According to ωB97M-V//r2SCAN+rVV10, the reaction O-H* + HfCpCl3 → O-HfCl3* + CpH (HfCpCl3 = trichloro(cyclopentadienyl)hafnium) at a full inhibitor layer of acetic acid (bound by AcOH + OH* → C2H3O2* + H2O; 6.7 per nm²), less one molecule per cell, on amorphous HfO2 with 6.7 OH per nm² (1.19 nm² cell) (remark: not checked against measurements; a lower path may exist; a surface atom is drawn up, over an unknown barrier; an unconfirmed saddle; one patch of a glass that a learned potential made; the top may be a constrained point on the way into the layer) has an energy of the transition state with respect to the separated reactants of 0.90 eV, an energy barrier with respect to the adsorbed state of 2.20 eV and an increase in TS energy caused by the inhibitor, relative to the uninhibited surface, each at its best site of 2.03 eV. According to rev-vdW-DF2//r2SCAN+rVV10, the reaction MoCl5 → MoCl5* (between the inhibitors) at a full inhibitor layer of benzenethiol (bound by PhSH → C6H5S* + ½ H2; 2.8 per nm²) on bare TiN(100) (1.78 nm² cell) (remark: not checked against measurements; a lower path may exist; the inhibitors move aside, over an unknown barrier; the top may be a constrained point on the way into the layer) has an energy of the transition state with respect to the separated reactants of -0.53 eV and an energy barrier with respect to the adsorbed state of 1.92 eV. According to transition-state theory on r2SCAN+rVV10, the reaction Ru(tmm)(CO)3 → C7H5O3Ru* + H* (by C-H scission; Ru(tmm)(CO)3 = tricarbonyl(trimethylenemethane)ruthenium) at a full inhibitor layer of benzoic acid (bound by PhCOOH → C7H5O2* + ½ H2; 1.9 per nm²) on clean (0001) facet of Ru (surface cell area 1.57 nm², p = 10 Pa) (remark: not checked against measurements; the inhibitors move aside, over an unknown barrier; with estimated vibrations) has a log10 of the prefactor of the reaction from the adsorbed state in s⁻¹ at 250 °C of 12.5 and a decadic logarithm of the rate coefficient in s⁻¹ for reaction out of the adsorbed state at 250 °C of -4.6. At the r2SCAN+rVV10 level, the reaction Ru(chd)(CO)3 → Ru(chd)(CO)2* + CO* (Ru(chd)(CO)3 = tricarbonyl(1,3-cyclohexadiene)ruthenium) at a full inhibitor layer of 3-hexyne (bound by hexyne → C6H9* + ½ H2; 2.7 per nm²) on clean (111) facet of Cu (lateral cell area: 1.48 nm²) (remark: not checked against measurements) shows an energy of the transition state with respect to the separated reactants of 1.09 eV, an energy barrier with respect to the adsorbed state of 1.62 eV, an increase in TS energy caused by the inhibitor, relative to the uninhibited surface, each at its best site of 2.14 eV and a ΔE, separated reactants → adsorbed products of 0.07 eV. According to r2SCAN+rVV10, the reaction MoF6 → MoF5* + F* on GaN(0001) surface terminated by OH on three quarters of the top Ga and by H2O on the remaining quarter (lateral cell area: 1.05 nm²) (remark: this method missed its lab check on barriers; includes a surface proton's move; other bonds change too; the polar slab has an unscreened field; the saddle may be that of another motion; the slab has a lower form) has an energy barrier with respect to the adsorbed state of 1.24 eV. According to transition-state theory on r2SCAN+rVV10, tetrakis(ethylmethylamido)hafnium adsorbed on amorphous SiO2 with 4.1 Si-CH3 per nm² (1.45 nm² cell, gas at 10 Pa) (remark: not checked against measurements; one patch of a glass that a learned potential made; the slab may have a lower form) has a base-10 logarithm of the equilibrium fractional coverage of the intact adsorbate at 250 °C, without reactions of -8.0. At the r2SCAN+rVV10 level, Mo(C6H6)2 adsorbed on a full inhibitor layer of acetylacetone (enol) (bound by Hacac + NH2* → C5H7O2* + NH3; 3.4 per nm²) on amorphous Si3N4 surface with 4.3 NH2 nm⁻² and 4.3 NH nm⁻² (lateral cell area: 1.16 nm²) (remark: not checked against measurements; a structure isn't fully relaxed; one patch of a glass that a learned potential made; the slab has a lower form) shows an adsorption energy of the intact molecule, negative when bound of -0.62 eV. At the transition-state theory on HSE06-D3(BJ)//r2SCAN+rVV10 level, the reaction O-[C6H11]* + MoCl5 → O-MoCl4* + [C6H11]Cl at a full inhibitor layer of 3-hexyne (bound by hexyne + H* → C6H11*; 2.7 per nm²), less one molecule per cell, on amorphous WO3 with 4.1 × 10¹⁴ OH/cm² (model of W native oxide) (surface cell area 1.46 nm², p = 10 Pa) (remark: not checked against measurements; a higher saddle may lie on the way; from a constrained structure, not a true saddle; its electronic state is in doubt; may be too low, as electrons probably enter the slab's coarsely sampled conduction band; one patch of a glass that a learned potential made; other bonds change too; with estimated vibrations) shows a log10 of the site-normalized net reaction rate in s⁻¹ at 250 °C, with competing channels neglected of -26.3, a log10 of the site-normalized net reaction rate in s⁻¹ at 400 °C, with competing channels neglected of -20.7 and a log10 of the site-normalized net reaction rate in s⁻¹ at 550 °C, with competing channels neglected of -17.1.